- the gas-phase dissociation RuMe4⁺ → RuMe3 + CH3⁺: ωB97M-V//ωB97X-D3(BJ) (remark: not checked against measurements) energy change on dissociation at 0 K 4.81 eV
- Si, substitutional Y impurity, charge 0, spin 1/2, about C1 symmetry, nucleus: Si with 4 Si at 2.34 to 2.36 Å, 5.27 Å from the atom with the most spin: r2SCAN on HSE06 geometries (remark: sensitive to the k-mesh) N↑ − N↓ in the atom's Voronoi cell 0.027 electrons
- hydroxylated m-ZrO$_{2}$($\bar{1}$11) surface (4.5 bridging OH/nm²), reaction O-[C3H9Si]* + Zr(NMe2)4 → O-Zr(NMe2)3* + [C3H9Si]NMe2 (Zr(NMe2)4 = tetrakis(dimethylamido)zirconium) at a full inhibitor layer of (dimethylamino)trimethylsilane (bound by SiMe3(NMe2) + H* → SiC3H9* + C2H7N; 3.0 per nm²), less one molecule per cell,, 1.33 nm² of surface per supercell: rev-vdW-DF2//r2SCAN+rVV10 (remark: not checked against measurements; the top may be a constrained point on the way into the layer) E$_{TS}$ − E(separated reactants) 0.63 eV
- gaseous MoCpCl2, name: dichloro(cyclopentadienyl)molybdenum: ωB97M-V//ωB97X-D3(BJ) multiplicity of the most stable spin state 4
- Ru (space group P6$_{3}$/mmc, no. 194), Ge substituting for Ru at the I2 intrinsic stacking fault on (0001): RPBE on r2SCAN geometries (remark: not checked against measurements; the reference site may not be converged) E$_{seg}$ at the site nearest the fault plane, negative for binding -0.483 eV
- a-Ga$_{2}$O$_{3}$, O atom (neighbours Ga at 1.83 Å (which has 4 O), Ga at 1.92 Å (5 O), Ga at 1.93 Å (4 O)), defect-free, melt-quenched sample 2, broadened by 1 eV, energy scale aligned to the experimental peak of ZnO: r2SCAN with half a core hole (remark: such values missed their lab check; a learned potential made the glass) oxygen K-edge photoabsorption onset (defined by σ reaching 0.25 Mb) 532.92 eV, centre of gravity of the oxygen K-edge X-ray absorption spectrum over 528–548 eV 539.57 eV, O K-edge NEXAFS peak position (1st of 4) 534.5 eV, absorption peak position E$_{peak}$ at the O K edge (peak 2 of 4) 536.7 eV, position of the 3rd of 4 oxygen K-edge X-ray absorption peaks 538.7 eV, oxygen K-edge absorption peak energy (4th of 4 peaks) 546.3 eV
- amorphous SiO$_{2}$ surface bearing 4.1 OH groups per nm², reaction O-H* + GeCl4 → O-GeCl3* + HCl, 1.45 nm² of surface per supercell: ωB97M-V//r2SCAN+rVV10 (remark: r2SCAN+rVV10 missed its lab check on barriers; a higher saddle may lie on the way; one patch of a glass that a learned potential made; the adsorbed and transition states count from slightly different forms of the surface; the slab has a lower form) transition-state energy relative to the adsorbed state 1.14 eV
- zincblende Si$_{0.5}$Ge$_{0.5}$, P-vacancy pair (P$_{Ge}$–V$_{Si}$), ordered alloy, ground-state structure in each charge state: DD-r2SCAN (remark: not checked against measurements) lowest eigenvalue of the elastic dipole tensor in charge state 0 (positive for lattice expansion) -20.9 eV, median of the three elastic dipole tensor eigenvalues for the defect with charge 0 (positive when the crystal tends to expand) -7.9 eV, largest principal value of the elastic dipole tensor in charge state 0 (positive for lattice expansion) 1.7 eV
- fourth transition state in the aqueous cleavage of the Si-N bond of SiF3-NHSiH3 (a cluster model of silicon nitride) by HF with HCl, 3 further explicit waters, etchant at 1 mol/L, its parts already together, associative path; at this point: Si-N breaks and H transfer: ωB97M-V/SMD//B3LYP-D4 Wiberg bond order (WBO) of the silicon–nitrogen bond to the leaving group 0.04, IAO partial charge of the central Si 2.06 e, leaving-nitrogen IAO charge -1.03 e
- pristine Cu(111), reaction Hf(NMe2)4 → C8H23HfN4* + H* (by C-H scission; Hf(NMe2)4 = tetrakis(dimethylamido)hafnium) at a full inhibitor layer of 2,2,6,6-tetramethyl-3,5-heptanedione (enol) (bound by Hthd → C11H19O2* + ½ H2; 1.3 per nm²), less one molecule per cell,, 1.48 nm² of surface per supercell: rev-vdW-DF2//r2SCAN+rVV10 (remark: not checked against measurements) E$_{TS}$ − E(separated reactants) -0.53 eV, transition-state energy relative to the adsorbed state 0.92 eV, E(adsorbed products) − E(separated reactants) -0.97 eV
- a shorted capacitor of wurtzite AlN (0001) between NbN(110) electrodes, 8 cation planes thick, rock-salt NbN strained to fit the film, abrupt single-domain model: RPBE on r2SCAN+rVV10 geometries (remark: the same calculation in HSE06 missed its lab check) electron injection barrier at the electrode from which the polarization points away 2.62 eV, electron barrier Φ$_{e}$ at the interface with positive bound polarization charge 1.96 eV, hole injection barrier at the electrode from which the polarization points away 1.70 eV, Φ$_{p}$ (P pointing toward the interface) 2.36 eV
- gas-phase dissociative ionization e⁻ + Nb(NtBu)(OH)2 → Nb(NtBu)(OH)⁺ + OH + 2 e⁻: PBE0-D3(BJ)//ωB97X-D3(BJ) (remark: not checked against measurements) thermochemical reaction threshold ΔE(0 K) 11.46 eV
- amorphous phase of In-Ga-Zn-O with 3:1:1 cation stoichiometry, Zn atom (bonded to 4 O; to 5 O without the defect; 2.21 Å from the defect) at an O vacancy (charge +2; the missing O was bonded to 1 In and 3 Zn; nearest metals Zn at 2.2 Å, Zn at 2.6 Å, In at 2.7 Å, Zn at 2.7 Å and Zn at 3.3 Å): HSE06 on r2SCAN geometries (remark: such values missed their lab check; a learned potential made the glass) C_Q (e²qQ/h) of ⁶⁷Zn 32.2 MHz
- epitaxial Re film lattice-matched in plane to the bare TaC(100) substrate: PBEsol (remark: the same calculation in r2SCAN+rVV10 missed its lab check on wetting) layer 1 addition energy per atom, relative to the equilibrium bulk metal (negative: wets) 1.90 eV, ΔE per atom for adding monolayer 2 from unstrained bulk metal -0.51 eV, ΔE per atom for adding monolayer 3 from unstrained bulk metal 0.41 eV, difference in surface energy between the 1 ML-covered and clean substrate, film atoms referenced to the bulk metal 3.08 J/m2, E$_{b}$(1 ML) = (E$_{slab}$ + N E$_{atom}$ − E$_{ML}$/slab)/N 6.88 eV
- N on O's site in amorphous Ga-Zn oxide (Ga:Zn = 1:1), at an O site originally bonded to Ga at 1.80 Å, Zn at 1.85 Å, Zn at 1.96 Å: HSE06 (relaxed in HSE06) (remark: a learned potential made the glass; not checked against measurements, and a related check on crystals missed; one site in one model) effective U parameter (correlation energy) 0.45 eV
- amorphous InGaZnO4, O atom (neighbours Zn at 1.96 Å (which has 4 O), In at 2.10 Å (6 O), In at 2.11 Å (6 O), Zn at 2.25 Å (5 O)), defect-free, quenched sample 8, 1 eV broadening, energy scale calibrated to ZnO's measured peak: r2SCAN with a full core hole (remark: such values missed their lab check; a learned potential made the glass) oxygen K-edge photoabsorption onset (defined by σ reaching 0.25 Mb) 531.55 eV, centre of gravity of the oxygen K-edge X-ray absorption spectrum over 528–548 eV 538.81 eV, O K-edge NEXAFS peak position (1st of 4) 533.5 eV, absorption peak position E$_{peak}$ at the O K edge (peak 2 of 4) 538.4 eV, position of the 3rd of 4 oxygen K-edge X-ray absorption peaks 541.7 eV, oxygen K-edge absorption peak energy (4th of 4 peaks) 544.7 eV